Calculated properties

Compound  Space group  Functional  Result
LaAlTiO5  C2/c, No. 15  DFT-r2SCAN  density 4.876 g/cm³; mean distance to the nearest neighbour 1.883 Å; lattice constant a 6.817 Å; lattice constant b 8.977 Å; lattice constant c 7.088 Å; β of the conventional cell 112.7 °
GeO  Cmc21, No. 36  rVV10  density 4.715 g/cm³; mean distance to the nearest neighbour 1.972 Å; lattice constant a 4.575 Å; lattice constant b 4.872 Å; lattice constant c 11.20 Å; mean distance from the Ge site to its 4 nearest neighbours 2.193 Å
CdSn4S5  I4/mmm, No. 139  DFT-r2SCAN  density 5.001 g/cm³; mean distance to the nearest neighbour 2.623 Å; lattice constant a 4.094 Å; lattice constant c 29.62 Å; mean distance from the S site to its 6 nearest neighbours 2.919 Å
W4CuAgGa2  Pm, No. 6  DFT-r2SCAN  density 14.03 g/cm³; mean distance to the nearest neighbour 2.658 Å; lattice constant a 4.381 Å; lattice constant b 3.176 Å; lattice constant c 8.905 Å; β of the conventional cell 91.63 °
C18H8N4S2  C2/m  r2SCAN+D3(BJ)  density 1.698 g/cm³; mean distance to the nearest neighbour 1.244 Å; lattice constant a 9.199 Å; lattice constant b 16.93 Å; lattice constant c 4.327 Å; β of the conventional cell 91.64 °
ordered Mg0.5Cd0.5S  Cm, No. 8  DFT-HSE06  density 3.465 g/cm³; mean distance to the nearest neighbour 2.475 Å; lattice constant a 13.26 Å; lattice constant b 8.190 Å; lattice constant c 9.706 Å; β of the conventional cell 133.0 °
HfZrSiP  P-6m2  DFT-r2SCAN  density 7.140 g/cm³; mean distance to the nearest neighbour 2.642 Å; lattice constant a 3.722 Å; lattice constant c 12.75 Å; mean distance from the Si site to its 6 nearest neighbours 2.739 Å
LaIrSi2  Cmcm  DFT-r2SCAN  density 8.252 g/cm³; mean distance to the nearest neighbour 2.594 Å; lattice constant a 4.345 Å; lattice constant b 16.95 Å; lattice constant c 4.232 Å; mean distance from the Si site to its first shell of neighbours 2.459 Å